First-principles data

We ran DFT-r2SCAN on an In atom (bonded to 5 O at 2.05 to 2.23 Å) in low-density amorphous InGaZnO$_{4}$ (5.24 g/cm³) (defect-free, melt-quenched sample 2) (remark: such values missed their lab check, which had only other elements; a learned potential made the glass) and found that its nuclear quadrupole interaction constant C_Q(¹¹⁵In) is 241 MHz and its quadrupolar asymmetry is 0.88.

When a silicon dopant on a hafnium site in baddeleyite-type HfO$_{2}$ (charge -1, spin 1/2, about C1 symmetry, nucleus: Si with 3 O at 1.67 to 1.70 Å, part of the defect and with the most spin) is calculated with DD-PBE0 on HSE06 geometries (remark: the isotropic part lacks core polarization), the isotropic ²⁹Si hyperfine parameter A$_{iso}$ is -1742 MHz and the ²⁹Si dipolar hyperfine coupling T (A∥ = a$_{iso}$ + 2T) is -59.9 MHz.

We ran RPBE//r2SCAN+rVV10 on the reaction C2H4(g) → C2H4* (addition to dangling bonds; one C atom bonds to each site) at two neighbouring rebonded atoms at a step's foot (bare Si and bare Si) on clean Si(001)-(2×1) with rebonded SB steps (4.73 nm² simulation cell) (remark: not checked against measurements; the steps were kept buckled, though a level form with spins is lower in some methods) and found that its E$_{ads}$ before reaction (negative = bound) is -0.22 eV.

We ran ωB97M-V//ωB97X-D3(BJ) on the gas-phase dissociative ionization e⁻ + CH2=CMeCOOMe → CH3OCO⁺ + CH3CCH2 + 2 e⁻ (parent molecule: methyl methacrylate) and found that its E$_{th}$ (thermochemical, 0 K) is 11.69 eV.

We ran r2SCAN+rVV10 on the etch step (*O)2SnF2 + HF(g) + H2O(g) → (*O)SnF3···*OH + H2O(g) (HF adding across the Sn-O back bond, with H2O as the proton's relay; once the site has reacted with 1 HF; Sn in place of the reacting Si atom; the site also has a dative bond to *OH) on (101) surface of α-cristobalite SiO$_{2}$ with a single-silanol density of 4.9 nm⁻² (lateral cell size: 1.63 nm²) and found that its vacuum-referenced highest occupied eigenvalue of the slab prior to the step is -8.36 eV, its slab conduction band minimum (CBM) including surface states, relative to vacuum, before reaction is -3.53 eV, its highest occupied energy level of the slab relative to vacuum after the reaction step and removal of any gaseous product is -8.43 eV and its slab LUMO energy vs. vacuum after reaction, with any gas-phase product removed is -2.98 eV.

When Ga-doped wurtzite Al$_{0.75}$Sc$_{0.25}$N with Ga on 33.3% of cation sites (unstressed single-domain crystal, disorder represented by a single Al$_{20}$Ga$_{16}$Sc$_{12}$N$_{48}$ quasirandom cell) is calculated with DFT-HSE06 (remark: the same calculation in r2SCAN+rVV10 missed its lab check), the piezoelectric coefficient d$_{33}$ is 10.7 pm/V, the piezoelectric coefficient d$_{31}$ is -4.2 pm/V, the piezoelectric coefficient d$_{15}$ is -2.8 pm/V and the effective thin-film piezoelectric constant d33,f, clamped in plane, along c is 6.84 pm/V.

When the (1 1 1) facet of cubic TiN (Fm-3m, No. 225) (17.1 Å slab cleaved between layers 1.22 Å apart to expose N and Ti on opposite faces, positions optimized in the 1×1 cell, nitrogen lying 1.12 Å below the highest atom of the titanium face) is calculated with DFT-r2SCAN (remark: r2SCAN probably overstates the clean faces' magnetism), the outward displacement from the ideal bulk position is 0.02 Å, the in-plane shift Δr$_{∥}$ from the bulk lattice site is 0.00 Å, the Bader effective charge Q is -1.93 e, the d$_{min}$(N-Ti) is 2.058 Å and the atomic moment μ$_{at}$ is 0.01 μB.

When tetragonal (P42/nmc) ZrO2 with Si on 6.25% of the cation sites (clamped to the polar phase's (001) plane at -3% biaxial strain, in its own lowest orientation, one quasi-random Zr30Si2O64 cell) is calculated with r2SCAN+rVV10 (remark: not checked against measurements; the tetragonal cell is distorted, and is tetragonal only on average), the shortest edge length of the pseudo-cubic unit cell is 4.897 Å, the length of the middle pseudocubic axis is 5.147 Å and the longest edge of the pseudocubic cell is 5.272 Å.